First-principles data

Formula & System & Functional & Remark & Result \\
\hline
the reaction MoH2Cp2* → MoH2(cyclo[CCHCHCHCH])(Cp)* + H* on Mo(110) precovered with 1.7 (Cp) per nm² & 1.75 nm² cell & rev-vdW-DF2 & this method missed its lab check on clean surfaces' barriers & activation energy from the adsorbed reactant 0.95 eV; E$_{a}$,app (from the gas-phase reactant) -3.21 eV \\
dissociation step *RuCl(CO)$_{3}$ → *RuCl(CO)$_{2}$ + *CO on the (0001) facet of Ru & - & r2SCAN+rVV10//rev-vdW-DF2 & the same calculation in rev-vdW-DF2 missed its lab check; an earlier saddle may be higher & activation energy from the adsorbed reactant 0.64 eV \\
B–N bond cleavage in adsorbed BN, leaving B* and N*, on CoSi$_{2}$(111) with Si termination & - & r2SCAN+rVV10//rev-vdW-DF2 & the same calculation in rev-vdW-DF2 missed its lab check; the saddle has no imaginary mode on a rigid slab & activation energy from the adsorbed reactant 2.12 eV \\
the reaction Mo(HN(CH3)2)N* → MoN* + HN(CH3)2* on Mo/N-terminated β-Mo2N(001) & - & optB88-vdW//rev-vdW-DF2 & the same calculation in rev-vdW-DF2 missed its lab check; the program warned about an electronic state & activation energy from the adsorbed reactant 1.12 eV \\
dissociation step *Pt(CH$_{3}$)$_{3}$ → *Pt(CH$_{3}$)$_{2}$ + *CH$_{3}$ on the (111) facet of Pt & - & RPBE//rev-vdW-DF2 & - & activation energy from the adsorbed reactant 0.88 eV \\
dissociation step *CH$_{3}$N(CH)NH$_{2}$ → *CH$_{3}$NCH + *NH$_{2}$ on the (111) facet of Rh & - & RPBE//rev-vdW-DF2 & - & activation energy from the adsorbed reactant 0.21 eV \\
the reaction CH3C(CH2)N* → CH3C(CH)N* + H* on Si-terminated Mo3Si(110) & - & RPBE//rev-vdW-DF2 & - & activation energy from the adsorbed reactant 0.98 eV \\
SiHCl* → SiCl* + H* on the Si-terminated C54-TiSi$_{2}$(111) surface & - & r2SCAN+rVV10//rev-vdW-DF2 & the same calculation in rev-vdW-DF2 missed its lab check & activation energy from the adsorbed reactant 0.65 eV \\
the reaction AlHF* → AlF* + H* on Al/Ni-terminated NiAl(110) & - & r2SCAN+rVV10//rev-vdW-DF2 & the same calculation in rev-vdW-DF2 missed its lab check & activation energy from the adsorbed reactant 0.06 eV \\
Ta(CH$_{3}$)(NH$_{3}$)Cl$_{2}$* → Ta(NH$_{3}$)Cl$_{2}$* + CH$_{3}$* on the N-terminated ε-TaN(10$\bar{1}$1) surface & - & r2SCAN+rVV10//rev-vdW-DF2 & the same calculation in rev-vdW-DF2 missed its lab check & activation energy from the adsorbed reactant 0.45 eV \\
dissociation step *Al(CH$_{3}$)$_{3}$Cl → *Al(CH$_{3}$)$_{2}$Cl + *CH$_{3}$ on the (0001) facet of Co & - & RPBE//rev-vdW-DF2 & a bond is so stretched that an adsorbate may be little more than its pieces; a reactant or product has no intact minimum; the top lies below the separated reactants or products & activation energy from the adsorbed reactant -0.03 eV \\
dissociation of cyclo[CH$_{2}$CH$_{2}$CH$_{2}$CH$_{2}$CHCH]* into cyclo[CH$_{2}$CH$_{2}$CH$_{2}$CHCHCH]* and H* on the Si-terminated (112) surface of tetragonal WSi$_{2}$ & - & rev-vdW-DF2 & this method missed its lab check & activation energy from the adsorbed reactant 0.64 eV; E$_{a}$,app (from the gas-phase reactant) -0.73 eV \\